Computed values

r²SCAN+rVV10 run on one S atom on free-standing monolayer h-BN with a tetravacancy centred on a missing N (the N and its three neighbours) whose 6 edge atoms are O, where the atom lands (remark: within the noise) finished: highest harmonic vibrational frequency of the guest (sheet fixed) = 66 cm^-1, harmonic frequency of the adsorbate's 2nd highest mode (frozen substrate) = 52 cm^-1, ω_harm of the guest (3rd highest mode, frozen sheet) = 31 cm^-1